First-principles data

hafnium diboride [P6/mmm, #191], chlorine interstitial (Cl_i), another low site, Cl next to 1 B and 3 Hf, 1.28 Å from the nearest ideal B site
functional: r2SCAN
Cl LVM energy (lowest of 3 modes, fixed host): 61 meV
Cl vibrational energy ħω (middle of three modes, frozen host lattice): 69 meV
highest vibrational mode energy ħω of Cl (host atoms fixed): 69 meV

iridium dioxide [P4_2/mnm, #136], chlorine interstitial (Cl_i), another low site, Cl takes a site of O and pushes that atom out, Cl next to 3 Ir and 5 O, host O displaced off the lattice sites, 0.38 Å from the nearest ideal O site
functional: r2SCAN
Cl LVM energy (lowest of 3 modes, fixed host): 26 meV
Cl vibrational energy ħω (middle of three modes, frozen host lattice): 54 meV
highest vibrational mode energy ħω of Cl (host atoms fixed): 64 meV